Simulation summary

compound, system, functional, remark, initial-state O 1s binding-energy shift from the perfect crystal (one atom 4.8 Å from the defect's centre) [eV]
monoclinic HfO₂, "defect pair of Zr substituting for Hf and F substituting for O (ZrHf–FO), charge +1, on the O site with 3 Hf at 2.04 to 2.14 Å", r²SCAN, such values missed their lab check, 0.42